Calculations on CH2NCH2 on the Al-terminated (10-11) surface of Ni2Al3 with optB88-vdW//rev-vdW-DF2 (remark: the same calculation in rev-vdW-DF2 missed its lab check) yield a ΔEf (vs. CH4(g), NH3(g), H2(g)) of 1.13 eV. With hybrid DFT (HSE06), we obtain for interstitial H near the interface of GeO2 on Ge(111) (2.2 Å into the amorphous GeO2 from interface 1, bonded to 1 O at charge +1, bonded to 1 O at charge -1, Fermi level at the VBM of Ge, against H2 molecules) (remark: one site in one model; the H stays a proton, with its electrons on the stack's own atoms; not checked against measurements) an E_f (q = 0) of 0.53 eV. Calculations on the CH3CHCHC–MoSi2(110) adsorption system (tetragonal substrate, molybdenum/silicon surface termination) with rev-vdW-DF2 (remark: this method missed its lab check) yield a reaction energy of formation from gaseous CH4 and gaseous H2 of 2.82 eV. Calculations on O interstitial in amorphous In-Ga-Zn-O (In:Ga:Zn = 1:1:2) (at a site where it rests at charge 0 as a peroxide ion, with O bonded to In at 2.17 Å, Zn at 2.25 Å, In at 2.31 Å, and O bonded to Zn at 1.95 Å, In at 2.12 Å, Fermi level at the conduction band minimum, against ½O2) with HISS (remark: a learned potential made the glass; not checked against measurements, and a related check on crystals missed; a single hole may be bound too weakly; one site in one model) yield an E_f (q = -1) of -0.17 eV. With DFT (r2SCAN), we obtain for extra Cl atom at an interstitial site near the amorphous HfO2/amorphous InGaZn4O7 interface (3.2 Å into the amorphous InGaZn4O7 from interface 2, bonded to 3 Hf + 1 In + 1 Zn at charge +3, bonded to 2 Zn at charge -1, Fermi level at the VBM of amorphous InGaZn4O7, against Cl2 molecules) (remark: one site in one model; not converged with the cell's size; not checked against measurements) an E_f (q = +1) of 0.79 eV. With DFT (r2SCAN), we obtain for Ga_As near the Al2O3/As-terminated GaAs(001) interface (9.4 Å into the GaAs from interface 2, the lower As-terminated (001) face of GaAs against Al2O3, at a site bonded to 4 Ga, Fermi level at the VBM of GaAs, against α-Ga and grey As) (remark: one site in one model; not checked against measurements) an E_f (q = -2) of 3.03 eV. Calculations on O vacancy in the vicinity of the a-SiO2/a-Y2O3 interface (5.6 Å into the amorphous SiO2 from interface 1, at a site bonded to 2 Si, Fermi level at the VBM of amorphous Y2O3, against O2 molecules) with hybrid DFT (HSE06) (remark: one site in one model; includes a wider rearrangement of the stack; not checked against measurements) yield an E_f (q = +1) of 4.46 eV. Calculations on a vacancy on the Si site near the Al2O3-on-4H-SiC(0001) interface (4.0 Å into the 4H-SiC from interface 2, the C face, (000-1), of 4H-SiC against Al2O3, at a site bonded to 4 C, Fermi level at the VBM of 4H-SiC, against Si) with hybrid DFT (HSE06) (remark: one site in one model; the defect moves or rebonds away from this site; includes a wider rearrangement of the stack; involves a charge that breaks a bond of the interface's own; not checked against measurements) yield an E_f (q = 0) of 6.84 eV. With DFT (r2SCAN), we obtain for interstitial O in amorphous In-Ga oxide (In:Ga = 3:1) (at a site where it rests at charge 0 as a peroxide ion, with O bonded to In at 2.16 Å, In at 2.25 Å, In at 2.45 Å, and O bonded to Ga at 2.01 Å, In at 2.10 Å, Fermi level at the conduction band minimum, against ½O2) (remark: a learned potential made the glass; not checked against measurements, and a related check on crystals missed; one site in one model) an E_f (q = -2) of -0.54 eV. With RPBE//rev-vdW-DF2, we obtain for Cu(CF3C(O)CC(CF3)O)(hfac) adsorbed on Al/Cu-terminated θ-CuAl2(101) (hfac: hexafluoroacetylacetonate) (remark: the same calculation in rev-vdW-DF2 missed its lab check; the surface itself rearranges) a formation energy relative to Cu(s), H2O(g), CH4(g), HF(g) and H2(g) of 22.73 eV. With optB88-vdW//rev-vdW-DF2, we obtain for Al(CH3CH(CH2)CH3)(acac) adsorbed on Al-terminated NiAl(100) (acac: acetylacetonate) (remark: the same calculation in rev-vdW-DF2 missed its lab check) a formation energy taking Al(s), CH4(g), H2O(g) and H2(g) as the reference states of 2.38 eV. Calculations on a vacant arsenic site near the boundary between the Al2O3 overlayer and indium-terminated InAs(001) (2.0 Å into the InAs from interface 1, the upper cation-terminated (001) face of InAs against Al2O3, at a site bonded to 4 In, Fermi level at the VBM of InAs, against grey As) with DFT (r2SCAN) (remark: one site in one model; a nearby site is lower; a lower state of another sort isn't counted; includes a wider rearrangement of the stack; the defect moves or rebonds away from this site; not converged with the cell's size; not checked against measurements) yield an E_f (q = +1) of 1.00 eV. With RPBE//rev-vdW-DF2, we obtain for Ir(C2H4)2Cp adsorbed on Ir(211) precovered with 4.4 CO per nm² (1.82 nm² cell) (remark: the same calculation in rev-vdW-DF2 missed its lab check on clean surfaces) a formation energy (against Ir(C2H4)2Cp(g)) of -0.35 eV and a shift in adsorption energy vs. the clean surface (positive if weaker) of 1.99 eV. Calculations on interstitial hydrogen close to the interface of SiO2 with the (1-100) face of 4H-SiC (5.6 Å into the amorphous SiO2 from interface 2, bonded to 1 O at charge +1, bonded to 1 O at charge -1, Fermi level at the VBM of 4H-SiC, against H2 molecules) with HISS (remark: one site in one model; the H stays a proton, with its electrons on the stack's own atoms; not checked against measurements) yield an E_f (q = 0) of 2.27 eV. With RPBE//rev-vdW-DF2, we obtain for the CHC adsorbate on the silicon-terminated (10-12) face of NbSi2 already covered by 11.7 additional silicon atoms per square nanometer (1.53 nm² cell) (remark: the same calculation in rev-vdW-DF2 missed its lab check on clean surfaces; the surface itself rearranges; the layer has a lower arrangement that the search missed) a reaction energy of formation from gaseous CH4 and gaseous H2 of 3.78 eV and a shift in adsorption energy vs. the clean surface (positive if weaker) of 1.00 eV. Calculations on interstitial O in amorphous In-Ga-Zn oxide (In:Ga:Zn = 4:2:3) (at a site where it rests at charge 0 as a peroxide ion, with O bonded to In at 2.14 Å, In at 2.25 Å, In at 2.34 Å, and O bonded to In at 2.15 Å, Fermi level at the conduction band minimum, against ½O2) with HSE06 (relaxed in HSE06) (remark: a learned potential made the glass; not checked against measurements, and a related check on crystals missed; one site in one model; includes a lasting rearrangement of the glass) yield an E_f (q = -2) of -0.39 eV.